Calculated properties

- orthorhombic Au₅PtPdFe [Pmm2]: MS-PBEl (remark: not the ground state) magnetic moment per atom 0.5 μB per atom
- BeZn3Se4 [P-43m], -1.5% uniaxial strain along [001]: MS-B86bl V/N 21 Å^3/atom
- orthorhombic MgSnSe₂ [Pmc2₁], same cell size and shape as PbMgSe₂: r2SCAN directionally averaged hole effective mass (harmonic mean) 0.668 m₀
- trigonal Al₅CuIrNb [P3m1]: PBEsol+DMFT maximum dynamically screened moment of a d shell in the paramagnetic state 0.209 Bohr magnetons, largest instantaneous d-shell magnetic moment 1.773 Bohr magnetons, quasiparticle mass enhancement factor m*/m_b 1.086
- orthorhombic ZnHg₂MgTe₄ [Pmm2]: PET-OMAD-S (machine-learned potential) Hill-averaged shear modulus G_H 12.59 GPa, Hill Young's modulus E_H 34.24 GPa, Poisson's ratio (Voigt–Reuss–Hill average) 0.360, longitudinal wave velocity of the polycrystalline aggregate 2.999 km s⁻¹, transverse sound velocity v_t of the polycrystalline aggregate 1.404 km s⁻¹, θ_D from elastic constants 147.4 K
- orthorhombic CdK₂SiTe₄ [Fmm2]: HSE06 E − E(I4̄2m order, 100% unlike pairs) 33.17 meV per atom
- triclinic C₂₆H₁₀N₄S₄ [P1̄]: r2SCAN+D3(BJ) (remark: doubtful) directionally averaged hole effective mass (harmonic mean) 3.335 m₀
- tetragonal Mn₂PdGaN [P4/mmm], same cell size and shape as FePdMn₂N: HSE06 theoretical E_g 0.0 eV
- orthorhombic AlCuNiAg [Pmmm]: optPBE-vdW average DOS within approximately ±0.2 eV of the Fermi level 0.451 states/eV per atom, average Fermi velocity 5.903 10⁵ m/s
- orthorhombic CoMn₅Si₆ [Immm]: BEEF-vdW (remark: not the ground state; doubtful: it includes the strain energy of another functional's geometry) ΔH_f -0.2 eV/atom
- tetragonal Al₅NiRh₄ [P4/mmm]: optB88-vdW average DOS within approximately ±0.2 eV of the Fermi level 0.369 states/eV per atom
- orthorhombic Mn₂MoB₄ [Immm]: PBEsol average DOS within approximately ±0.2 eV of the Fermi level 0.346 states/eV per atom, electron spin polarization in an energy window around E_F -37.45 %, largest local spin magnetic moment μ_spin 1.711 Bohr magnetons
- Ta2CoIrSi2 [P-4m2]: mBJ (remark: doubtful) directionally averaged hole effective mass (harmonic mean) 0.531 m₀
- triclinic GaAlSSe₂ [P1]: SG4 directionally averaged hole effective mass (harmonic mean) 0.422 m₀, total-energy difference E − E(ordered Pmm2) 1.136 meV per atom
- ZnTi2Te4 [C2/m]: r2SCAN V/N 25 Å^3/atom
- rhombohedral Ga₄B₃As₇ [R3m], (0001) plane strained biaxially by +2%: GW (G0W0@r2SCAN) theoretical E_g 0.8 eV
- tetragonal NiPt₂Co [P4/mmm]: r2SCAN ΔH_f -0.1 eV/atom
- TaNbP2 [P3m1]: PET-MAD-S 1.6 (machine-learned potential) ΔH_f -0.2 eV/atom
- hexagonal Ga₂Ni₄LuLa [P6̄m2]: r2SCAN wavenumber of the lowest-lying optical phonon at the Brillouin zone centre (negative if imaginary) 51.96 cm-1
- tetragonal PdIrScB₂ [I4̄m2]: HSE06 (remark: without LO-TO splitting) highest Γ-point phonon frequency 665 cm-1
- orthorhombic SnZrLi₈O₈ [Amm2]: r2SCAN V/N 10 Å^3/atom
- triclinic AlGa₃In₂As₆ [P1]: r2SCAN density ρ 5.155 g/cm^3, avg. NN distance r_NN 2.492 Å, a-axis lattice constant 8.232 Å, b 8.233 Å, unit cell dimension c 9.173 Å
- Zr2Te [Cmcm], -1.5% biaxial strain in the (010) plane: MACE-MPA-0 (machine-learned potential) energy difference ΔE with respect to the unstrained lattice 5.192 meV per atom, average in-plane stress (tensile positive) -2.603 GPa
- hexagonal manganese diboride [P6/mmm], same cell size and shape as NbB₂: r2SCAN theoretical E_g 0.0 eV [experimental value: unstrained MnB2 (P6/mmm): band gap 0 eV (a metal, no gap)]
- tetragonal Zn₄Ag₄Au [I4/mmm]: MACE-MPA-0 (machine-learned potential) (remark: doubtful: it relaxed to a cell whose proportions differ from the given one's by over 8%) ΔH_f -0.1 eV/atom
- rhombohedral Sn₂Ge₃SSe₄ [R3m], (101̄0) plane strained biaxially by -1.2%: r2SCAN V/N 25 Å^3/atom
- tetragonal PbB₂S₄ [I422], same cell size and shape as PbB₂Se₄: r2SCAN theoretical E_g 2.4 eV
- triclinic MgSr₂BaTe₄ [P1̄]: HSE06 ΔH_f -1.7 eV/atom
- rhombohedral Sn₂Co₃Cr₂ [R3m], (0001) plane strained biaxially by -1%: PBEsol magnetic moment per atom 0.7 μB per atom
- orthorhombic CaInLaTe₃ [Cmcm]: r2SCAN electron effective mass m* 0.37 m₀
- monoclinic GaAlSb₂O₈ [Cm]: HSE06 theoretical E_g 3.6 eV
- monoclinic trilithium niobate [P2/c]: SOGGA11 (remark: doubtful) directionally averaged hole effective mass (harmonic mean) 1.958 m₀